amorphous InGaZnO4, In atom (neighbours O at 2.01, 2.10 and 2.15 Å; H at 1.78 Å; nearest metal Ga at 3.17 Å; 1.78 Å from the defect) at an O vacancy holding two H (charge 0; as two H on metals; the missing O was bonded to 3 In and 1 Zn; nearest metals In at 2.1 Å, In at 2.3 Å, Zn at 2.3 Å, In at 2.4 Å and Zn at 2.9 Å); HSE06 on r2SCAN geometries (remark: such values missed their lab check, which had only other elements; a learned potential made the glass; includes a lasting rearrangement of the glass); ¹¹⁵In C_Q: -331 MHz; asymmetry parameter of the nuclear quadrupole interaction: 0.48
H-covered Si(001)-2×1 with rebonded SB steps, reaction BCl3(g) + H* → BCl2* + HCl(g) (exchange with a surface group; the two bonds swap partners) at a surface Si atom that is rebonded to a step, 4.73 nm² cell; transition-state theory on RPBE//r2SCAN+rVV10 (remark: not checked against measurements); log10 of the number of barrier crossings per second per free site from the gas at 1 Torr, 400 °C: -11.5; log10 of the number of barrier crossings per second per free site from the gas at 1 Torr, 600 °C: -8.3; log10 of the number of barrier crossings per second per free site from the gas at 1 Torr, 800 °C: -6.2; log10 of the number of barrier crossings per second per free site from the gas at 1 Torr, 1000 °C: -4.7